DFT results

At the r2SCAN with spin–orbit coupling level, hole-type charge carriers in SrSnSeS in Pmm2 (remark: The undoped crystal's own electrons and holes change the coefficient by 10 μV/K or more up to 10¹⁸ per cm³ at 600 K and up to 10¹⁹ at 900 K, and the second set's often at heavier doping and lower temperature too. Those values hang on the gap, and on giving electrons and holes the same relaxation time. r2SCAN usually makes a gap too narrow. HSE06 gives these bands a gap of 0.47 eV) shows a Seebeck coefficient at 900 K (doping 1e+18 per cm³) of 139 μV/K, a Seebeck coefficient at 900 K (doping 1e+19 per cm³) of 285 μV/K and a Seebeck coefficient at 900 K (doping 1e+20 per cm³) of 174 μV/K.